Simulation summary

Crystal & Space group & System & Method & Remark & Enthalpy of formation [eV/atom] & observed \\
\hline
Ag$_{2}$Lu & I4/mmm & - & PBE & - & -0.32 & - \\
Ca3CSe & Pm-3m & - & PBEsol & - & -0.57 & - \\
MoCaS$_{2}$Cl & I-4m2 & - & PBE & doubtful: it includes the strain energy of another functional's geometry & -1.15 & - \\
Nb$_{2}$Si$_{3}$C$_{4}$Ge & R3m & - & rev-vdW-DF2 & - & 0.04 & - \\
SrTlCr2F11 & I4/m & - & PBE+U & - & -2.85 & - \\
CdSe2O5 & C2/c & - & PBE+D3(BJ) & doubtful: it includes the strain energy of another functional's geometry & -0.80 & CdSe2O5 (phase not stated): formation enthalpy = -828 kJ/mol (298.15 K) \\
LaSiGeNbO8 & I-4m2 & - & r2SCAN & - & -2.73 & - \\
MoSSe & P-6m2 & P-6m2 order with 5% unlike pairs & PBE+D3(BJ) & - & -0.83 & - \\
Pb$_{5}$C$_{4}$Ge & R3m & - & PBE+rVV10L & doubtful: it includes the strain energy of another functional's geometry & 1.29 & - \\
NbTaCN & Cm & - & rVV10 & doubtful: it includes the strain energy of another functional's geometry & -0.69 & - \\
La$_{2}$O$_{3}$ & R-3c & - & PBE & - & -3.37 & La2O3 (A-type hexagonal, P-3m1): formation enthalpy = -1793.7 kJ/mol \\
IrAgCd4Ga2 & R3m & - & PBEsol & - & 0.00 & - \\
PdPt$_{2}$Ni$_{9}$ & P4/mmm & - & MACE-MPA-0 (machine-learned potential) & - & -0.03 & - \\
ZrRuSi2 & Pmc21 & - & PBEsol & - & -0.61 & - \\
Nb$_{2}$LiKO$_{6}$ & R3 & - & PBE & doubtful: it includes the strain energy of another functional's geometry & -2.47 & - \\
Ga$_{3}$In$_{2}$Ti$_{3}$ & P-6m2 & - & LDA & - & -0.26 & - \\
hexagonal NbWP2Cl2 & P-6m2 & - & PBE & doubtful: it includes the strain energy of another functional's geometry & -0.02 & - \\
ReB2-type WB$_{2}$ & P6$_{3}$/mmc & - & PET-OMAD-S (machine-learned potential) & - & -0.42 & - \\
MoHfTaC$_{3}$ & P3m1 & - & PBE & - & -0.54 & - \\
Zn2HfSnO6 & R3 & - & PBE & - & -2.09 & - \\
Mg4ZnO5 & Immm & - & PBE & - & -2.39 & - \\
AlSi$_{2}$NbO$_{8}$ & I-4m2 & - & PBEsol & doubtful: it includes the strain energy of another functional's geometry & -2.77 & - \\
W$_{5}$Ta & Cmmm & - & PBE+rVV10L & doubtful: it includes the strain energy of another functional's geometry & -0.07 & - \\
Zn$_{6}$PAs$_{3}$ & R-3m & - & r2SCAN & - & -0.05 & - \\